Calculated properties

Within HSE06, an N dangling bond (back-bonded to two Si atoms) with added F near the Si3N4/Si(001) interface (0.4 Å into the amorphous Si3N4 from interface 1) (remark: one site in one model; the defect moves or rebonds away from this site; the site was built around H, so may be tight; a lower structure may be missing; its depth differs with its charge; not checked against measurements) is found to have an E_bind(F) referenced to F interstitial 4.5 Å deep in a-Si3N4, E_F = E_V of Si, positive for binding of -2.13 eV, an energy gained by binding F, relative to interstitial F 4.5 Å into a-Si3N4, for E_F at the centre of the Si gap of -2.40 eV and a F binding energy (positive if bound) relative to interstitial F 4.5 Å into amorphous Si3N4, Fermi level at the CBM of Si of -3.51 eV.